DFT results

Sn3HfS6Se2 [No. 6], neutral S vacancy defect (site 5 of 6), periodic cell with 24 atoms by rVV10 → calculated largest eigenvalue gap in the neighborhood of the Fermi level 0.325 eV, calculated energy gap between occupied and unoccupied states 0.325 eV